Simulation summary

compound & symmetry & case & method & remark & surface formation energy [J m-2] \\
\hline
Pt₄Pd₄Bi(1 0 0) slab & I4/mmm, #139 & 16.9 Å film & r²SCAN+SOC & doubtful: it includes the strain energy of another functional's geometry & 1.69 \\
Sc₆PtTe₂(101̄0) slab & P6̄2m, #189 & 20.1 Å film & DFT (LDA) & doubtful: it includes the strain energy of another functional's geometry & 1.08 \\
Pb₃CdSnTe₅(0 1 0) slab & Cm, #8 & 4.5 Å film & hybrid DFT (HSE06) & - & 0.12 \\
Ag₂Cu₅(0001) slab & R3̄m, #166 & 14.8 Å film & DFT (r2SCAN) & - & 0.83 \\